Calculated properties

| formula | symmetry | theory | result |
|---|---|---|---|
| YCoAl$_{2}$ | No. 63 | r²SCAN | Re(ε) at 633 nm 1.6; imaginary dielectric function ε$_{2}$(633 nm) 18 |
| ScHfCoRu | No. 216 | r²SCAN | bare conduction-electron plasma energy E$_{p}$ 4.10 eV; lowest plasmon frequency 13.69 eV; opaque-surface solar absorptance α$_{sol}$ 48 %; fraction of daylight transmitted by a 10-nm-thick film 22 %; mean ε2 over 800–2500 nm (interband only, no Drude term) 26 |